Calculated properties

The (001) face of tetragonal γ-LiAlO2 (4.7 Å film) was studied in revTPSS (remark: doubtful: it includes the strain energy of another functional's geometry), where its surface energy σ equals 1.67 J/m². The (010) face of monoclinic IrPd2NiGe2 [No. 11] (5.7 Å film) was studied in r2SCAN, where its surface energy σ equals 1.65 J/m². Within PBEsol, the (11-20) face of rhombohedral MgZnTe2 [No. 160] (11.0 Å film) is found to have a surface energy σ of 0.33 J/m². Within PBE, the (10-10) face of hexagonal LiAg3 [No. 194] (9.8 Å film) (remark: doubtful: it includes the strain energy of another functional's geometry) is found to have a surface energy σ of 0.74 J/m².